Simulation summary

- PdSi (space group Pnma, #62), Pd_Si-V_Si pair: DFT-r2SCAN (remark: this method missed its lab check on diffusion in compounds; a lower path may exist) energy barrier for migration in the a direction, Em 1.13 eV, Qa (E_f + Em), stoichiometric crystal at 300 °C 3.78 eV, activation energy for a-axis migration, measured from the lowest-lying metastable configuration on the path 1.05 eV, migration energy Em (∥ c) 1.11 eV, defect formation energy plus migration barrier along the c axis, stoichiometric crystal at 300 °C 3.75 eV, migration energy along c, referenced to the lowest-energy metastable state on the migration path 1.01 eV
- Rh adatom on RhSi(110) (B20 structure, Si-terminated), without reconstruction, thermodynamically most stable termination: RPBE (remark: the same calculation in r2SCAN missed its lab check on pure metals' adatoms; a lower path may exist; uses lower magnetic states in which it wasn't relaxed) Em (⊥ [001]) 1.21 eV, activation energy Q for diffusion transverse to [001], formation plus migration, at exact stoichiometry and 300 °C 2.18 eV
- Al3Ni (space group Pnma), interstitial Al: RPBE (remark: the same calculation in r2SCAN missed its lab check on diffusion in compounds; its lowest form is Al on Ni's site plus Ni interstitial) migration energy Em (∥ c) 0.65 eV, defect formation energy plus migration barrier along the c axis, stoichiometric crystal at 300 °C 2.49 eV, migration energy along c, referenced to the lowest-energy metastable state on the migration path 0.28 eV
- AlNi (space group Pm-3m, #221), vacancy-mediated migration of rhodium, substituting for Al, as a complex with a vacant Al site: optB86b-vdW on r2SCAN geometries (remark: not checked against measurements; a lower, disordered structure isn't counted; an upper bound; activation energies built on it missed their lab check) migration barrier in all three dimensions 2.08 eV, maximum saddle-point energy of the dopant-moving jumps, with the lowest dopant–vacancy pair as zero 1.05 eV